Calculated properties

Task: estimate the r²SCAN result for F diffusion along the coincidence interface of W(001) with TiN(001) (8:9 surface unit cells, twist angle 45°, in-plane strain in TiN of -0.2% and -0.2%) (remark: this method missed its lab check; an idealized interface).
Answer: migration barrier of the pair of substitutional F and a vacancy on W sites (along [010]) 3.54 eV, migration barrier of the pair of substitutional F and a vacancy on W sites (along [-100]) 3.54 eV, migration barrier of the interstitial F (along [010]) 2.21 eV and migration barrier of the interstitial F (along [-100]) 2.21 eV